DFT results

Formula, Symmetry, Functional, Resistivity times mean free path along worst axis [×10⁻¹⁶ Ω m²]
Zr3Ti2Co3, #63, r2SCAN, 46.0
Ca3Pd2Sn4, C2/m, r2SCAN, 41.1